First-principles data

| Crystal | Symmetry | Case | Theory | Remark | Result |
|---|---|---|---|---|---|
| CsCdInP2 | C2/m | (100) surface, 20.5 Å film | HSE06 | - | surface formation energy 0.2 J/m² |
| MoTe2 (molybdenum(IV) telluride) | - | Nb(Mo) center in a sheet, sublattice concentration 1/12 | PBEsol | doubtful | energy of substitution -0.4 eV |